First-principles data

| Compound | Method | Remark | Result |
|---|---|---|---|
| film of cubic NaI(110) on orthorhombic GdAlO3(100) | r2SCAN+rVV10 | - | separation work 0.59 J m⁻²; shortest distance across the interface 2.25 angstrom; interfacial dipole energy -0.15 eV |
| Pm-3m NiAl(110) on R-3m CuGaO2(01-12) | r2SCAN+rVV10 | this method failed a lab check: work of separation | separation work 1.44 J m⁻² |
| Pm-3m Ni3Si(110) on P-3m1 Zr5Te6(11-20) | r2SCAN+rVV10 | - | separation work 3.27 J m⁻²; shortest distance across the interface 2.38 angstrom; contact potential V_c 0.45 eV |
| film of Mg(0001) on NbB(111) | r2SCAN+rVV10 | - | ideal work of separation (W_sep) 2.45 J m⁻²; min(W_sep, 2γ_metal) 1.33 J m⁻²; wetting angle 0 °; interfacial spacing d 1.97 angstrom |
| film of cubic CoAl2O4(110) on rhombohedral BaTiO3(11-20) | r2SCAN+rVV10 | - | separation work 2.85 J m⁻²; shortest distance across the interface 1.83 angstrom; interfacial dipole energy 1.35 eV |
| film of hexagonal AuSn(0001) on cubic BeS(110) | r2SCAN+rVV10 | this method failed a lab check: work of separation | separation work 0.10 J m⁻² |
| Pnma Cr3C(001) on C2/m TiO(201) | r2SCAN+rVV10 | - | separation work 4.15 J m⁻²; shortest distance across the interface 1.97 angstrom; contact potential V_c 1.49 eV |
| film of Ir(001) on MgCO3(10−14) | r2SCAN+rVV10 | this method failed a lab check: a work of adhesion's change between two substrates | ideal work of separation (W_sep) 0.80 J m⁻²; min(W_sep, 2γ_metal) 0.80 J m⁻²; wetting angle 141 ° |
| film of hexagonal Zr2N2S(0001) on hexagonal ZnO(10-10) | r2SCAN+rVV10 | - | separation work 1.56 J m⁻²; shortest distance across the interface 2.07 angstrom; interfacial dipole energy 0.23 eV |
| film of trigonal SiTe2(10-10) on tetragonal PbTiO3(100) | r2SCAN+rVV10 | this method failed a lab check: work of separation | separation work 0.33 J m⁻² |
| film of rhombohedral As(0001) on cubic LaMg3(100) | r2SCAN+rVV10 | - | separation work 1.61 J m⁻²; shortest distance across the interface 2.57 angstrom; contact potential V_c 1.16 eV |
| Fm-3m Ag(110) on Fdd2 Ba3P4(010) | r2SCAN+rVV10 | this method failed a lab check: work of separation | separation work 0.97 J m⁻² |